First-principles data

The (103) surface of Ba2AcSF5 (space group P4/nmm) was studied in r²SCAN, where its surface energy σ equals 0.51 J/m². A (110) slab of CuAl₂PN₄ (space group No. 26) was studied in r²SCAN, where its surface energy σ equals 2.05 J/m². Within r²SCAN, the (10-12) surface of Ta3BeB5 (space group R32) is found to have a surface energy σ of 2.45 J/m². Within r2SCAN+U+rVV10, a (010) slab of FeReO₅ (space group No. 15) is found to have a surface energy σ of 0.32 J/m². Within r²SCAN, the (01-15) surface of Lu8Sc7In4HfN20 (space group R3m) is found to have a surface energy σ of 1.22 J/m². The (31-1) surface of Pd5Pb3 (space group C2/c) was studied in r²SCAN, where its surface energy σ equals 0.88 J/m². A (112) slab of ZrPt₈Si₄ (space group No. 139) was studied in r²SCAN, where its surface energy σ equals 0.88 J/m². Within r2SCAN+U, the (110) surface of Mn2Si(P2O7)2 (space group C2/c) is found to have a surface energy σ of 0.75 J/m². Within r²SCAN, a (011) slab of LiCu₁₅InB₁₅S₃₂ (space group No. 1) (remark: may be polar) is found to have a surface energy σ of 0.39 J/m². Within r²SCAN, a (010) slab of Zr₃₆O₃₇ (space group No. 38) is found to have a surface energy σ of 2.22 J/m². The (221) surface of SnTe (space group Pm-3m) was studied in r2SCAN+rVV10 (remark: perhaps lowered by a distortion), where its surface energy σ equals 0.17 J/m². A (001) slab of Hf(CN₂)₂ (space group No. 136) was studied in r²SCAN, where its surface energy σ equals 0.43 J/m².